Simulation summary

crystal, case, method, remark, "avg. ICOHP of intact Zr–F/Zr–O back bonds, before modification, surface Zr binding 1 added F [eV]", "average ICOHP of intact back bonds to F and O after modification, for surface Zr bonded to 1 added F [eV]"
"fluorinated m-ZrO2 (001) surface, bridging F density 7.5 nm⁻², following replacement of 2.8 O nm⁻² at 2 F per O", 1.07 nm² cell, r2SCAN+rVV10, "a rebuilt layer, which a real surface needn't reach; from a provisional projection", -3.78, -4.05